First-principles data

We ran optB88-vdW on GeLuNi4 (F-43m) and found that its volume is 13.5 Å³ per atom.